DFT results

trigonal selenium, +1.6% biaxial strain in (0001), no Poisson relaxation | PBE+D3(BJ) | total energy per atom referenced to zero strain 1.447 meV per atom | mean in-plane stress σ∥ (positive = tensile) 0.654 GPa
WRuN [P4/nmm], under uniaxial strain of +2.4% in the [100] direction | PET-OMat-S (machine-learned potential) | total energy per atom referenced to zero strain 9.665 meV per atom | uniaxial stress (tension positive) 10.66 GPa
ZrTe5 (zirconium pentatelluride), 2D sheet, biaxially strained in plane by +2.25% | DFT (PBE) | total energy per atom referenced to zero strain 8.706 meV per atom | average in-plane stress (tensile positive) 1.344 N/m
ZrSn2S6, 2D sheet, biaxially strained in plane by -1% | DFT (PBE) | total energy per atom referenced to zero strain 2.349 meV per atom | average in-plane stress (tensile positive) -0.859 N/m
TaWMo [Fmm2], +3% strain along [100], no Poisson relaxation | PET-OMat-S (machine-learned potential) | total energy per atom referenced to zero strain 17.18 meV per atom | uniaxial stress (tension positive) 10.70 GPa
HT-clinoenstatite magnesium metasilicate, +2% strain along [001], no Poisson relaxation | PET-MAD-S 1.6 (machine-learned potential) | total energy per atom referenced to zero strain 2.968 meV per atom | uniaxial stress (tension positive) 4.406 GPa
CdZnO2 [P3m1], biaxially strained by +1.5% in the (10-10) plane | WC (remark: doubtful: it includes the strain energy of another functional's geometry) | total energy per atom referenced to zero strain 4.007 meV per atom
SrB6 [Pm-3m], -2.4% uniaxial strain along [110], other dimensions held | vdW-DF-C09 | total energy per atom referenced to zero strain 5.554 meV per atom | uniaxial stress (tension positive) -7.111 GPa
YScSi2O7 [C2], strained +1.8% in shear between [010] and [100] | DFT-LDA | total energy per atom referenced to zero strain 0.723 meV per atom | tangential stress 1.096 GPa
SnGeSi [Imm2], under uniaxial strain of +2% in the [100] direction | LAK | total energy per atom referenced to zero strain 3.621 meV per atom | uniaxial stress (tension positive) 2.140 GPa
Hf3Ti3N4O6 [Cm], biaxially strained by +1.2% in the (001) plane | DFT (PBEsol) | total energy per atom referenced to zero strain 4.318 meV per atom | mean in-plane stress σ∥ (positive = tensile) 4.785 GPa
MgZnSe2 [R-3m], under uniaxial strain of +1% in the [0001] direction | DFT (PBE) | total energy per atom referenced to zero strain 0.618 meV per atom | uniaxial stress (tension positive) 1.047 GPa
ZnSnN2 (zinc tin nitride) [R3m], biaxially strained by -2% in the (0001) plane | r2SCAN meta-GGA | total energy per atom referenced to zero strain 11.94 meV per atom | mean in-plane stress σ∥ (positive = tensile) -7.034 GPa
Ba4MgZnAs4 [I222], biaxially strained by -0.75% in the (001) plane | DFT (PBE) | total energy per atom referenced to zero strain 0.887 meV per atom | mean in-plane stress σ∥ (positive = tensile) -0.571 GPa
SnGeTe2 [R3m], biaxially strained by +2% in the (0001) plane | PET-MAD-S 1.6 (machine-learned potential) | total energy per atom referenced to zero strain 3.937 meV per atom | mean in-plane stress σ∥ (positive = tensile) 1.030 GPa
MgZnO2 [Cm], strained +3% in shear between [100] and [010] | DFT (PBE) | total energy per atom referenced to zero strain 1.490 meV per atom | tangential stress 1.300 GPa